formula; symmetry; case; functional; IP [eV]
ZrHf2Se6; C2/m; 2D sheet, layer count 2; PBE+D3(BJ); 5.45
(111)-oriented diamond-cubic Ge surface; -; H-terminated 6.7 Å slab; r2SCAN meta-GGA; 4.83
(110)-oriented WMgO4 surface; I4_1/amd; 4.8 Å thin film; PBE0@PBE; 8.97
(11-20)-oriented ZnCdS2 surface; P3m1; 7.9 Å thin film; GGA-PBEsol; 6.14
(11-20)-oriented YRbS2 surface; R-3m; 6.1 Å thin film; LAK; 4.37
(010)-oriented alpha-HGaO2 surface; Pnma; 7.4 Å thin film; GGA-PBE; 6.62
ZrO2; -; (001) film, about 14 Å thick, with S for the outermost O; GGA-PBE; 6.84
(10-10)-oriented CaLiP surface; P-62m; 6.0 Å thin film; GGA-PBEsol; 3.08